DFT results

DFT (r2SCAN) run on cubic Rh-Al compound RhAl in Pm3̄m, No. 221, free-standing 0.63 nm thick (110) film, 3 atomic layers, with 8 F atoms/nm² adsorbed in an ordered layer on the top face, 300 K, current along [001] (remark: not checked against measurements) finished: ballistic conductance per width G/W at -0.2 eV relative to the Fermi level = 5.81 G₀/nm, ballistic conductance per width G/W at -0.1 eV relative to the Fermi level = 5.26 G₀/nm, ballistic conductance per width G/W at +0.1 eV relative to the Fermi level = 5.29 G₀/nm, ballistic conductance per width G/W at +0.2 eV relative to the Fermi level = 5.39 G₀/nm
PBEsol on r2SCAN+rVV10 geometries run on anatase TiO2 with 1 N for O and 1 interstitial H in 8 formula units, lowest arrangement found, stress-free, space group Cm, the ideal anatase cell's axes a ≤ b (remark: not checked against measurements) finished: ⟨Z*aa⟩ of N = -1.30 e, average Born dynamical charge of N along b = -4.81 e, ⟨Z*cc⟩ of N = -2.64 e, ⟨Z*aa⟩ of H = 0.53 e, average Born dynamical charge of H along b = 0.25 e, ⟨Z*cc⟩ of H = 0.37 e
r2SCAN+rVV10 run on bare Mo(110), MoO2Cl2 adsorbed on a full inhibitor layer of hexanethiol (bound by HexSH → C6H13* + S* + ½ H2; 2.6 per nm²), 1.54 nm² cell (remark: not checked against measurements; the inhibitors move aside, over an unknown barrier) finished: adsorption energy for molecular (undissociated) adsorption, negative if favorable = -2.51 eV
HISS run on interstitial Cl in amorphous In-Ga-Zn-O with an In:Ga:Zn atomic ratio of 1:2:1, at a site where it rests at charge -1 as a chloride ion, with Cl bonded to Zn at 2.31 Å, In at 2.96 Å, In at 2.99 Å, Fermi level at the conduction band minimum, against ½Cl2 (remark: a learned potential made the glass; not checked against measurements; one site in one model) finished: defect formation energy, q = -1 = -2.06 eV